Computed values

FeGe2F6 (C2/c) was studied in r2SCAN+U+rVV10, where its average iron spin moment with its induced spin polarisation included equals 4 μB.
LaPt2 (P6/mmm) was studied in DFT-r2SCAN, where its average platinum spin moment with its induced spin polarisation included equals 0.15 μB.